formula	space group	case	theory	remark	substitution energy [eV]
SnSi<sub>3</sub>C<sub>2</sub>Ge<sub>2</sub>	P3m1	Sb dopant on a Sn site, sublattice concentration 1/4	PBEsol	-	1.37
ordered In<sub>0.8</sub>Ga<sub>0.2</sub>As	R3m	P dopant on an As site (site 3 of 5), sublattice concentration 1/20	PBEsol	doubtful	0.12
Au2Cu	P-3m1	Zn substituting for Au, 1 in 18	AM05	doubtful: it includes the strain energy of another functional's geometry	-0.44
beta-GaSe	P6<sub>3</sub>/mmc	Cl dopant on a Se site, (0001)-oriented, in-plane biaxial strain of +2.4%, 1 of 16 sites doped	PBEsol+D3(BJ)	doubtful: it includes the strain energy of another functional's geometry	0.37
Mg<sub>3</sub>La	Fm-3m	Zr dopant on a La site, sublattice concentration 1/8	PBEsol	doubtful	1.14
AlBP<sub>2</sub>	P-4m2	Si dopant on a P site, sublattice concentration 1/16	PW91	-	1.57
GaAl2Sb3	P3m1	Hg substituting for Al (site 1 of 2), 1 in 8	PBE	-	0.96
Ga2AlSb3	I-4m2	Si substituting for Ga, under -1% of biaxial strain in the (001) plane, 1 in 10	SevenNet-0 (machine-learned potential)	-	0.76
calcite-type GaBO3	R-3c	Zn substituting for B, 1 in 8	r²SCAN+rVV10	-	6.49
Sn3S2Se4	P3m1	Nb substituting for Sn (site 2 of 3), 1 in 12	PET-MAD-S 1.6+D3(BJ) (machine-learned potential)	-	-1.50
Bi<sub>2</sub>Sb<sub>4</sub>Se<sub>2</sub>Te<sub>7</sub>	P1	Ge dopant on a Bi site (next to 2 Se and 4 Te), sublattice concentration 1/4	PET-OMAD-S+D3(BJ) (machine-learned potential)	-	0.28
YSc<sub>2</sub>InN<sub>4</sub>	I4/mmm	Pb dopant on a Sc site, sublattice concentration 1/8	PET-OMat-S (machine-learned potential)	-	6.04
In<sub>2</sub>GaSeS<sub>3</sub>	P3m1	Sb dopant on an In site (6-fold site), sublattice concentration 1/8	rev-vdW-DF2	-	1.05
CuPt-type In<sub>0.5</sub>Ga<sub>0.5</sub>P	-	Si dopant on a P site (next to 1 P), sublattice concentration 1/14	PBE	doubtful: it includes the strain energy of another functional's geometry	1.16
HfTaCN	P1	Mo substituting for Hf (site 2 of 3), 1 in 6	PBE	doubtful: it includes the strain energy of another functional's geometry	2.16
ordered InP<sub>0.75</sub>As<sub>0.25</sub>	R3m	Al dopant on an In site (site 4 of 4), sublattice concentration 1/16	PBE	-	-0.58